Computed values

Calculations on Cu substituting for Si at the Σ13 (510)[001] symmetric tilt grain boundary in diamond-cubic Si (most stable site, charge 0, one solute atom per 1.51 nm²) with DFT (r2SCAN) yield a distance between the copper solute and its closest silicon neighbor of 2.29 Å, a Bader charge on the Cu solute atom of -0.36 e, a Hirshfeld magnetic moment of the Cu solute of 0.15 μ_B and an atomic volume of the Cu solute (Voronoi) of 19.4 Å3.